Crystal; Symmetry; Theory; Calculated band gap Eg [eV]
Ca2In3 intermetallic; Fdd2, No. 43; HSE06 hybrid DFT; 0.0